DFT results

DFT-PBEsol predicts that B diffusion along the coincidence interface of Mo(001) with TiN(001) (matched at 8:9 surface cells, rotated by 45°, TiN strained by -0.7% and -0.7%) (remark: the same calculation in r2SCAN missed its lab check; an idealized interface) has a segregation energy from its most stable site in bulk Mo (negative if bound) of -2.90 eV.
RPBE gives Al diffusion along the Σ11 (113)[1-10] symmetric tilt grain boundary in bcc Mo (remark: the same calculation in r2SCAN missed its lab check) a segregation energy from its most stable site in bulk Mo (negative if bound) of -0.38 eV.